First-principles data

Q: What does r2SCAN meta-GGA give for AgMnZrS4 [Imma]?
A: The ratio of bulk modulus to shear modulus is 3.21, the compressional wave velocity is 4.78 km/s, the sound velocity vT (shear mode) is 2.24 km/s, the average elastic wave velocity vm is 2.52 km/s, the θD is 272 K and the minimum phonon thermal conductivity is 0.68 W/(m·K).